First-principles data

Compound, Space group, System, experimental value, Functional, Remark, Result
copper cobaltite (CuCo2O4), Fd-3m, "neutral vacancy on the O sublattice, vs. pure elements, 28 atoms/cell", -, PBEsol, doubtful, formation energy 3.23 eV
indium(III) arsenide (InAs), P4_2/mnm, "(001) face, t_film = 6.5 Å", "InAs (cubic, F-43m): electron affinity 4.9 eV", HSE06, -, electron affinity 4.44 eV